First-principles data

Calculations on ordered Hg0.5Zn0.5S (Pna21) (biaxially strained by +2% in the (001) plane) with PET-MAD-S 1.6 (machine-learned potential) yield a lowest zone-centre optic mode frequency (negative when imaginary) of 27.43 cm⁻¹. Calculations on Na2MgSnSe4 (I-4) with MACE-MPA-0 (machine-learned potential) (remark: doubtful: it relaxed to a cell whose proportions differ from the given one's by over 8%) yield a lowest zone-centre optic mode frequency (negative when imaginary) of 49.38 cm⁻¹. Calculations on Ba2Ni2SnSbGe4 (Amm2) with PET-OMat-S (machine-learned potential) yield a lowest zone-centre optic mode frequency (negative when imaginary) of 63.98 cm⁻¹. With PBEsol, we obtain for Ga6AsSb5 (Pmm2) a lowest zone-centre optic mode frequency (negative when imaginary) of 42.76 cm⁻¹, a κl,avg (300 K) of 17.99 W m-1 K-1 and an average lattice thermal conductivity of the isotopically pure crystal at 300 K of 18.26 W m-1 K-1. With PBEsol, we obtain for CoSn2 (I4/mcm) (+2.4% strain applied along the [100] axis) a lowest zone-centre optic mode frequency (negative when imaginary) of 103.3 cm⁻¹. With LDA, we obtain for SnSe2 (I4/mcm) a lowest zone-centre optic mode frequency (negative when imaginary) of -52.62 cm⁻¹. With MACE-MPA-0 (machine-learned potential), we obtain for monoclinic Ag2CO3 (pressure: 7.5 GPa) a lowest zone-centre optic mode frequency (negative when imaginary) of 23.31 cm⁻¹. Calculations on Ta5In3 (Cmmm) with r²SCAN yield a lowest zone-centre optic mode frequency (negative when imaginary) of 88.02 cm⁻¹. With r²SCAN, we obtain for Zn3PdAg (C2/c) (pressure: 2.5 GPa) a lowest zone-centre optic mode frequency (negative when imaginary) of 47.84 cm⁻¹. Calculations on Mo2Ru4IrAl (R-3m) with PBEsol yield a lowest zone-centre optic mode frequency (negative when imaginary) of 113.3 cm⁻¹. With MACE-MPA-0 (machine-learned potential), we obtain for Cd2P2O7 (C2/m) (on the lattice of Co2P2O7) a lowest zone-centre optic mode frequency (negative when imaginary) of -57.15 cm⁻¹. With AM05, we obtain for antiperovskite Sc3InN (Pm-3m) a lowest zone-centre optic mode frequency (negative when imaginary) of 158.2 cm⁻¹. Calculations on CaClI (C2/m) with HSE06+D3 yield a lowest zone-centre optic mode frequency (negative when imaginary) of 43.87 cm⁻¹. Calculations on CuNb2S5O (P1) (+1.5% strain applied along the [010] axis) with r²SCAN yield a lowest zone-centre optic mode frequency (negative when imaginary) of 87.25 cm⁻¹. With SevenNet-0 (machine-learned potential), we obtain for LaYOs4 (F-43m) a lowest zone-centre optic mode frequency (negative when imaginary) of 28.66 cm⁻¹. With PET-MAD-S 1.6 (machine-learned potential), we obtain for Al2PAsO8 (Cmmm) (+2.4% shear strain between [001] and [100]) a lowest zone-centre optic mode frequency (negative when imaginary) of 194.8 cm⁻¹. With MACE-MPA-0 (machine-learned potential), we obtain for MgAl2TiO6 (R3) (-1.2% strain applied along the [0001] axis) a lowest zone-centre optic mode frequency (negative when imaginary) of 228.7 cm⁻¹. Calculations on Hg2Zn4S5Se (R3m) (biaxially strained by -1% in the (0001) plane) with r²SCAN yield a lowest zone-centre optic mode frequency (negative when imaginary) of 20.48 cm⁻¹. Calculations on ordered Cd0.25Hg0.75Te (I-42m) with r²SCAN yield a lowest zone-centre optic mode frequency (negative when imaginary) of 18.05 cm⁻¹. Calculations on NiAgAl4 (P4/mmm) with PBEsol yield a lowest zone-centre optic mode frequency (negative when imaginary) of 136.1 cm⁻¹. With GFN1-xTB (tight binding), we obtain for ordered AlAs0.75Sb0.25 (P3m1) a lowest zone-centre optic mode frequency (negative when imaginary) of -31.88 cm⁻¹. With PET-OMat-S (machine-learned potential), we obtain for NbMoSi2 (Imm2) a lowest zone-centre optic mode frequency (negative when imaginary) of 153.7 cm⁻¹. With PET-OMAD-S (machine-learned potential), we obtain for ordered ZrTaSi0.5Ge0.5 (Imma) (biaxially strained by +1% in the (001) plane) a lowest zone-centre optic mode frequency (negative when imaginary) of 50.03 cm⁻¹. Calculations on HfNb4 (R-3m) with PET-OMAD-S (machine-learned potential) yield a lowest zone-centre optic mode frequency (negative when imaginary) of 95.17 cm⁻¹.